## FeCoNi<sub>2</sub> (Cmcm, #63)
GGA-PBEsol results
mean spin polarization of the phonon-limited electrical conductivity: 86 %
max. current spin polarization P<sub>max</sub> over all directions (e–ph scattering only): 89 %
unsigned mean current spin polarisation with phonon scattering alone: 86 %
phonon-limited resistivity along the most conductive direction at 300 K: 2.40 μΩ·cm

## BeGaBO4 (I-4)
r²SCAN results
cell volume per atom: 9 Å³/atom

## SrAgHfTaO<sub>6</sub> (P2<sub>1</sub>, #4)
r²SCAN results
incompressibility: 170 GPa

## ZnO (F-43m), temperature: 300
r²SCAN results
lattice thermal conductivity along [001] at 300 K obtained by solving the BTE with r2SCAN force constants: 53.18 W/m-K
r2SCAN lattice thermal conductivity to linear CTE ratio κ<sub>L</sub>/α at 300 K: 14.33 MW/m
experimental value: ZnO (P63mc): thermal conductivity 54 W/(m K) (single crystal, along c, 300 K)

## Sr<sub>2</sub>Nd<sub>4</sub>Y<sub>2</sub>Bi<sub>4</sub>O<sub>6</sub>Te (I4/mmm, #139)
r²SCAN, for the best-conducting or the mean polarisation results
ħω_p of the lowest plasmon (most conductive polarisation or polarisation average): 2.10 eV

## Ti<sub>2</sub>TaNb<sub>4</sub> (R-3m, #166)
r²SCAN results
largest site-resolved magnetic moment: 0.64 μB
magnetisation μ<sub>0M</sub>: 0.14 T
magnitude of the spin polarization at the Fermi level: 14 %
energy change from FM to the most stable non-FM ordering: 6 meV per magnetic atom

## ordered Cs<sub>2</sub>Te<sub>1.5</sub>S<sub>1.5</sub> (P1, #1), (010) slab
r²SCAN+rVV10 results
surface formation energy: 0.2 J/m²

## LiNiPO<sub>4</sub> (Imma, #74), (001) slab
r²SCAN+U results
surface formation energy: 0.9 J/m²

## NaSc3S4 (R-3m), wavelength: 633, thickness: 10
PBEsol, for the best-conducting or the mean polarisation results
ħω_p of the lowest plasmon (most conductive polarisation or polarisation average): 1.76 eV

## BeCo<sub>2</sub>O<sub>4</sub> (Imma, #74)
HSE results
maximum directional lattice thermal conductivity κ<sub>lat</sub> at T = 300 K (BTE with HSE06 force constants): 43.24 W/m-K

## CaLaSiI<sub>3</sub> (P-3m1, #164)
r²SCAN, for the best-conducting or the mean polarisation results
ħω_p of the lowest plasmon (most conductive polarisation or polarisation average): 1.55 eV

## MgTi<sub>2</sub>N<sub>3</sub> (C2/m, #12)
GGA-PBEsol results
crystallographic density D<sub>x</sub>: 4.75 g/cc
formation energy with respect to competing phases: 0 meV/atom
DOS at E<sub>F</sub>: 0.28 per eV per atom

## Co<sub>2</sub>MnGe (Fm-3m, #225), (110) slab
r²SCAN results
surface formation energy: 2.1 J/m²

## ordered In<sub>0.8</sub>Ga<sub>0.2</sub>N (P4<sub>2</sub>/mnm, #136)
r²SCAN+rVV10 results
E<sub>form</sub>: -0.2 eV atom⁻¹

## AgPt<sub>3</sub>O<sub>6</sub> (Cmmm, #65)
r²SCAN results
E<sub>form</sub>: -0.6 eV atom⁻¹

## InZnCdOF5 (P21/c)
r²SCAN+rVV10 results
interband spacing to the next-higher band at the electron band edge: 1.24 eV
minimum VB1–VB2 splitting over states near the VBM: 0.00 eV
smallest principal effective mass of holes: 0.84 m₀
depth of the highest opposite-spin valence state below the valence band maximum: 0.00 eV
VB1–VB2 splitting at the VBM: 0.02 eV

## Mo3Re2Tc3 (R32)
linear response in r²SCAN results
electron-phonon coupling constant λ: 1.25

## Mn<sub>3</sub>Co<sub>3</sub>Ge<sub>2</sub>As (P-62m, #189), (20-21) slab
r²SCAN results
surface formation energy: 1.4 J/m²

## RbZr<sub>2</sub>N<sub>3</sub> (P-3m1, #164), temperature: 300, bands: hse06, carriers: electrons, doping: 19
phonons at Γ and the response to a field (r²SCAN) results
relative permittivity ε<sub>r</sub> (static, AMSET input): 39.5
effective polar phonon frequency in energy units: 60 meV

## 1:2 ordered perovskite Ba<sub>3</sub>MgNb<sub>2</sub>O<sub>9</sub>
r²SCAN results
E<sub>form</sub>: -3.2 eV atom⁻¹

## Sr<sub>3</sub>La<sub>3</sub>Bi<sub>2</sub>Se<sub>4</sub> (P-3m1, #164)
rev-vdW-DF2 results
E<sub>form</sub>: -1.7 eV atom⁻¹

## Y<sub>4</sub>C<sub>2</sub>Se (R-3m, #166)
r²SCAN, from the Fermi surface results
mean plasma energy ħω_p: 2.42 eV

## HgBeTe2 (I-42d, No. 122)
HSE06+D3 results
cell volume per atom: 26 Å³/atom

## Li<sub>3</sub>Y<sub>2</sub>AlN<sub>4</sub> (P-3m1, #164)
r²SCAN results
E<sub>form</sub>: -1.3 eV atom⁻¹

## MgZr<sub>4</sub>N<sub>6</sub> (P-1, #2)
r²SCAN results
modulus of rigidity (G): 114 GPa
elastic modulus: 284 GPa

## HfTi<sub>2</sub>Mo (F-43m, #216)
GGA-PBEsol results
incompressibility: 129 GPa

## MoTc<sub>2</sub>C<sub>2</sub> (P6<sub>3</sub>/mmc, #194)
r²SCAN results
cell volume per atom: 11 Å³/atom

## Zr<sub>3</sub>SnO<sub>8</sub> (P-4m2, #115)
HSE results
theoretical band gap: 5.3 eV

## Ga<sub>4</sub>V<sub>2</sub>O<sub>11</sub> (R32, #155)
r²SCAN+D4 results
E<sub>form</sub>: -2.2 eV atom⁻¹

## Bi2Hg4TaF12 (P1)
r²SCAN+rVV10 results
crystallographic density D<sub>x</sub>: 8.00 g/cc
formation energy with respect to competing phases: 49 meV/atom
cohesive energy of the solid: 3.78 eV atom⁻¹
DOS at E<sub>F</sub>: 0.06 per eV per atom

## Rb<sub>3</sub>Ba<sub>2</sub>WReSiO<sub>12</sub> (P-1, #2)
r²SCAN0 results
magnetic moment per atom: 0.0 μB per atom

## ZnIn<sub>2</sub>S<sub>4</sub> (R3m, #160)
HSE06, with r²SCAN's spin-orbit correction results
theoretical band gap energy E<sub>g</sub> of the photodiode material: 1.07 eV